Computed values

amorphous In-Ga-Zn oxide (In:Ga:Zn = 1:1:2), O atom (bonded to 1 In, 1 Ga and 2 Zn at 1.84 to 2.19 Å), defect-free, quenched sample 4 by r2SCAN (remark: such values missed their lab check; a learned potential made the glass; the sign means little, as η is near 1) => C_Q(¹⁷O) -4.12 MHz, quadrupolar asymmetry parameter ηQ 0.98
Mo in Im-3m, #229, Sn_Mo at the 1/2⟨111⟩ screw dislocation, 1/2⟨111⟩ dislocation, line along ⟨111⟩, one defect every 8.1 Å along the dislocation by RPBE on PBEsol geometries (remark: the same calculation in r2SCAN missed its lab check in other metals) => dislocation binding energy Eb (Eb > 0 means attraction) 0.58 eV